Simulation summary

formula & symmetry & system & method & remark & result \\
\hline
Lu2NbVO8 & I-4m2 & - & SCAN+rVV10 & - & median of the optical transition energies 8.159 eV \\
rhombohedral NaCrSe$_{2}$ & R3m & (11-20) surface, 9.3 Å thick film & r2SCAN+rVV10 & - & E$_{vac}$ − E$_{CBM}$ 4.3 eV \\
alpha-VIr & Cmmm & (100) surface, 5.8 Å film & DFT (PBEsol) & - & E$_{vac}$ − E$_{F}$ 4.7 eV \\
tetragonal Ti$_{5}$NbCo$_{4}$ & P4/mmm & (110) surface, 4.2 Å thick film & BEEF-vdW & doubtful: it includes the strain energy of another functional's geometry & surface energy per unit area 1.9 J/m² \\
monoclinic MgAg$_{5}$Ga$_{6}$ & C2/m & - & AM05 & - & DOS within ~0.4 eV of E$_{F}$ 0.337 states/eV per atom \\
rhombohedral CaBi$_{2}$ZrO$_{6}$ & R3 & neutral native Ca interstitial, vs. pure elements, 30 atoms/cell & AM05 & doubtful: it includes the strain energy of another functional's geometry & formation energy -0.4 eV \\
F$_7$K$_2$Mn$_2$Rb & I4/mmm & substitutional Al on the Mn site, 1 in 4 & DFT (r2SCAN) & not the ground state; doubtful: the moment doesn't fit the electron count, so bands are partly filled on this k-mesh & net spin magnetic moment per cell 14.59 μB; maximum spin magnetic moment on a single atom 4.379 μB \\
cubic WPdNi$_{4}$ & F-43m & neutral Ni-on-Pd antisite defect, 24-atom host supercell & MVS & - & DOS within ~0.4 eV of E$_{F}$ 0.820 states/eV per atom \\